the (110) L21 ScPt₂In surface (4.6 Å thick film) was studied in r2SCAN, where its computed energy gap equals 0.00 eV. the (010) ordered Sn₀.₅Si₀.₅O₂ surface [#65] (12.9 Å thick film) was studied in r²SCAN+rVV10, where its conduction band minimum below the vacuum level equals 5.44 eV. Within LDA, a neutral Fe antisite on the Si site (Fe_Si) (9-fold site) in Zr₂FeSi₂ [#12] (30-atom supercell, referenced to the pure elements) (remark: doubtful: it includes the strain energy of another functional's geometry) is found to have a formation energy E_f of 2.92 eV. A neutral Ti vacancy (V_Ti) (site 4 of 4) in Ti₇CN₆ [#12] (supercell size: 42 atoms) was studied in optB86b-vdW, where its density of electronic states g(E) within roughly 0.4 eV on either side of the Fermi level equals 0.347 states/eV per atom. Within r²SCAN+D3(BJ), a nanosheet of bismuth selenobromide [#186] (1L) (remark: doubtful) is found to have a conduction band minimum below the vacuum level of 4.84 eV. The (110) surface of HfMoO4 [I41/amd] (5.3 Å film) was studied in HSE06, where its conduction band minimum below the vacuum level equals 2.43 eV. Within PBEsol, half-Heusler TmAuSn is found to have a density of electronic states g(E) within roughly 0.2 eV on either side of the Fermi level of 3.284 states/eV per atom, a mean Fermi speed of 0.763 10⁵ m/s, a spin polarization P close to the Fermi level of -87.74 % and a maximum local spin moment of 1.442 Bohr magnetons. Within r2SCAN, a Te dopant on a Cu site (Te_Cu) in delafossite LaCuO₂ (with 25% tellurium) is found to have a total magnetization of the cell of 1 Bohr magnetons and a maximum local spin moment of 0.154 Bohr magnetons. Within PBEsol, the (10-10) NbMo₂ surface [#164] (15.5 Å thick film) is found to have a surface energy σ of 3.14 J m⁻². ordered In₀.₁Ga₀.₇Al₀.₂As₀.₂Sb₀.₈ [#6] was studied in PET-OMat-S+D3(BJ) (machine-learned potential), where its polycrystalline shear modulus in the Voigt-Reuss-Hill approximation equals 27.60 GPa, its aggregate Young's modulus Y (VRH) equals 70.14 GPa, its highest Γ-point phonon frequency of the simulation cell equals 357.4 cm⁻¹, its E_mix (ref. In₄AlAsSb₄ and Ga₄AlAsSb₄, both R3m) equals 8.660 meV atom⁻¹, its Poisson's ratio (Voigt–Reuss–Hill average) equals 0.271 and its estimated Vickers hardness (empirical correlation) equals 4.167 GPa. Within PET-OMAD-S (machine-learned potential), ZnSnAsSb [#9] is found to have an atomic volume of 27.8 Å³ per atom. ordered Cd₀.₄Hg₀.₆Te [#44] was studied in PBEsol, where its softest optical mode frequency at q = 0 (negative if unstable) equals 20.93 cm⁻¹.